Computed values

## SrZr$_2$Rh$_3$ (P4/mmm)
DFT (r2SCAN) results
average volume per atom: 19.7 Å³/atom

## Y$_3$Cu$_4$InW$_8$O$_{32}$ (C2), spin polarization neglected
hybrid DFT (HSE06) results
ΔH$_f$: -2.17 eV per atom

## CuGeO$_3$ (copper metagermanate) (P2$_1$/c)
DFT (r2SCAN) results
remark: the magnetic order is undecided
total magnetic moment per atom: 0.00 μB per atom

## Fe$_4$Co$_5$(2 1 1) (I4/mmm)
DFT (r2SCAN) results
vacuum work function: 4.39 eV

## L12 Pt$_3$Sn, neutral Sn vacancy ($\mathrm{V_{Sn}}$), under tin-rich conditions
DFT (r2SCAN) results
E$_f$: 2.29 eV

## ZrTaN$_3$ (Pnma), substitutional In on the Zr site ($\mathrm{In_{Zr}}$)
the study of a defect (r2SCAN, against HSE06's band edges) results
defect formation energy for a midgap Fermi level, minimized over the allowed atomic chemical potentials: 3.19 eV

## Mg$_{11}$Cd$_4$SnTe$_{16}$(0 0 1) (I$\bar{4}$2m)
DFT (r2SCAN) results
surface energy γ: 0.56 J m-2

## CaCrO3 (Pnma)
HSE06, on the structure from r2SCAN results
high-frequency dielectric constant ε$_∞$: 6.46

## Be$_2$Si$_2$AsP$_3$ (C2), Al interstitial defect ($\mathrm{Al_{i}}$)
r2SCAN, against HSE06's band edges results
ionisation energy of the defect's deepest level with respect to the closer band edge: 0.79 eV

## Be$_{15}$FeO$_{16}$ (Cm)
HSE06, on the structure from r2SCAN, of the electrons alone, at long wavelengths results
n: 1.749
double refraction: 0.023

## RbPd$_3$O$_6$ (C2/m)
DFT (r2SCAN) results
bulk elastic modulus: 55 GPa

## Nb3Ga (P42/n), (120) surface
DFT (r2SCAN) results
vacuum work function: 4.25 eV

## Sr23PbHf4O32 (Cmmm)
DFT (r2SCAN) results
total magnetic moment per atom: 0.00 μB per atom

## TiVB$_2$ (Amm2)
DFT (r2SCAN) results
total magnetic moment per atom: 0.00 μB per atom

## chalcopyrite silver gallium disulfide (I$\bar{4}$2d)
DD-r2SCANH with spin-orbit coupling results
theoretical electronic band gap: 2.61 eV
measured: band gap = 2.76 eV (chalcopyrite)

## CaNb$_2$Ir$_2$ (I4/mmm)
r2SCAN+rVV10 results
average volume per atom: 20.4 Å³/atom

## tetragonal zinc diphosphide, N interstitial defect ($\mathrm{N_{i}}$)
the study of a defect in DD-RSH-CAM (with r2SCAN's lattice and size correction) results
donor level below the CBM (DD-RSH-CAM): 1.50 eV
acceptor charge transition level (CTL) of the defect above E$_V$ in DD-RSH-CAM: 1.25 eV
DD-RSH-CAM depth of the defect's deepest level from the nearer band edge: 0.93 eV

## Cu2HgSiSe3S (Cm), (010) surface
DFT (r2SCAN) results
surface energy γ: 0.46 J m-2

## CdZnSi$_2$As$_4$(1 0 0) (I$\bar{4}$)
r2SCAN+rVV10 results
surface energy γ: 0.91 J m-2

## ordered Ga$_2$Te$_{2.5}$S$_{0.5}$ (Pmm2)
r2SCAN+rVV10 results
ΔH$_f$: -0.43 eV per atom

## MnAm2N3 (Immm)
DFT (r2SCAN) results
average volume per atom: 13.3 Å³/atom

## ZnGeO3 (C2/c)
DD-RSH-CAM with spin-orbit coupling results
theoretical electronic band gap: 5.62 eV

## Mn$_{12}$Ge$_5$ (R32)
DFT (r2SCAN) results
average volume per atom: 14.7 Å³/atom

## rutile tin(IV) oxide (P4$_2$/mnm)
G0W0 from r2SCAN results
quasi-particle gap from single-shot GW: 2.95 eV
measured: band gap = 3.54 eV (tetragonal, 300 K)